Q: What does r2SCAN+rVV10 give for a C atom (bonded to 3 H and C; one of 3 alike) of intact adsorbed tBuNH2 on clean (010) face of orthorhombic NiSi (Pnma, shortest axis b) (coverage = 0.89/nm2) (remark: the thin slab distorts; the surface is metastable, as it has a lower form)?
A: The shortest bond length C-H is 1.09 Å, the longest bond length C-H is 1.10 Å, the bond length C-C is 1.52 Å and the height above the adsorbate-free surface's top heavy atom is 2.9 Å.

Q: What does r2SCAN+rVV10 give for a C atom (in C4H10AlO; bonded to 3 H and C; one of 2 alike) of the adsorbed product of the step AlMe2(OiPr) → AlMe(OiPr)* + Me* on pristine Ir(111) (coverage = 0.98/nm2) (remark: the product may have lower forms)?
A: The shortest bond length C-H is 1.09 Å, the longest bond length C-H is 1.10 Å, the bond length C-C is 1.51 Å and the height above the adsorbate-free surface's top heavy atom is 3.6 Å.

Task: estimate the r2SCAN+rVV10 result for a C atom (in CH3F4W; bonded to 3 H and W) of the adsorbed product of the step O-WF5* + AlMe3 → O-WMeF4* + AlMe2F (earlier: WF6 binds at O-H and loses F as HF) on α-cristobalite SiO2(101) with 4.9 single silanols per nm² (coverage 0.61 per nm²) (remark: the product may have lower forms).
Answer: shortest bond length C-H 1.09 Å, longest bond length C-H 1.10 Å, bond length C-W 2.11 Å and height above the adsorbate-free surface's top heavy atom 2.5 Å

Q: What does r2SCAN+rVV10 give for a C atom (in C5H16NSi2; bonded to 3 H and Si; one of 5 alike) of reacted SiMe3(NHSiMe3) (split into C5H16NSi2 (on Co) and CH3 (on Co)) on pristine Co(0001) (coverage = 0.68/nm2) (remark: other products may be lower)?
A: The shortest bond length C-H is 1.09 Å, the longest bond length C-H is 1.10 Å, the bond length C-Si is 1.89 Å and the height above the adsorbate-free surface's top heavy atom is 3.3 Å.

Q: What does r2SCAN+rVV10 give for a C atom (bonded to 3 H and C; one of 2 alike) of intact adsorbed ZnEt2 on pristine Cu(111) (coverage = 0.67/nm2) (remark: at best metastable, as a reacted form is lower)?
A: The shortest bond length C-H is 1.09 Å, the longest bond length C-H is 1.10 Å, the bond length C-C is 1.52 Å and the height above the adsorbate-free surface's top heavy atom is 3.3 Å.

Q: What does r2SCAN+rVV10 give for a C atom (bonded to 3 H and Al, and to W of the surface) of intact adsorbed AlMe2Cl on pristine W(110) (coverage = 0.88/nm2) (remark: at best metastable, as a reacted form is lower)?
A: The shortest bond length C-H is 1.09 Å, the longest bond length C-H is 1.11 Å, the bond length C-Al is 2.04 Å, the bond length C-W (to the surface) is 2.51 Å and the height above the adsorbate-free surface's top heavy atom is 2.6 Å.